DFT-r2SCAN run on LiInPb2(111) (P4/mmm) finished: E_vac − EF = 3.86 eV
DFT-r2SCAN run on Hf2Ni2Sn(101) (P4_2/mnm), alternative termination, non-spin-polarized finished: E_vac − EF = 3.89 eV